With r2SCAN+rVV10, we obtain for a free-standing (110) film of 6 cation layers cut from tetragonal (P42/nmc) HfO2 (indexed on a 3.6 × 3.6 × 5.2 Å cell, with 4 H2O taken up on each face per 26 Å² cell) (remark: not checked against measurements) a mean bond length of O bound to 4 cations (at the surface) of 2.21 Å, a mean Bader charge of O bound to 4 cations (at the surface) of -1.33 e, a mean bond length of OH bound to 2 cations (at the surface) of 2.20 Å, a mean Bader charge of OH bound to 2 cations (at the surface) of -0.68 e and a mean Bader charge of H2O bound to no cations (at the surface) of 0.00 e.